Computed values

Crystal; Symmetry; Functional; Volume per atom [Å³/atom]
RuO4; C2/c; HSE06+D3; 16
CdZn3Se3Te; Ima2; Stillinger-Weber (force field); 25